Computed values

formula; space group; case; functional; result
(1 1 0) Ge2N2O surface; Cmc21; 4.9 Å thick layer; GGA-PBEsol; surface energy 1.38 J/m2
InAlP2; P-4m2; neutral P-site vacancy (next to 4 Al), 32-atom supercell; HSE06; "theoretical gap between filled and empty levels 0.000 eV; largest spin moment on one atom 0.051 μB"